Calculated properties

Formula	Space group	Case	Theory	Remark	Result
4H-carborundum	-	(101̄0) slab, 5.3 Å thick hydrogen-passivated film	PBE0@PBE	-	electron affinity (EA) 1.20 eV
ordered GeTe₀.₅Se₀.₅	-	atomically thin sheet	HSE03	-	calculated band gap 1.22 eV
GaInO₆Sc₂	#146	substitutional Sn impurity at the Ga site, 1 in every 4 substituted	LDA	doubtful: it includes the strain energy of another functional's geometry	substitutional energy 2.47 eV
TaSiC2	P63mc	P substituting for C (next to 3 Si and 1 Ta), 1 in 16	PBEsol	-	substitutional energy -0.09 eV